Computed values

## GaLiGeS4 (space group #82)
HSEsol results
magnetic moment: 0.00 μB/atom

## MoPbRa2O6 (space group #87)
r²SCAN results
magnetic moment: 0.00 μB/atom

## TiRa4Si3O12 (space group #6)
HSE06 results
magnetic moment: 0.00 μB/atom

## tin(II) chloride (SnCl2) (space group #157)
r2SCAN+rVV10 results
magnetic moment: 0.00 μB/atom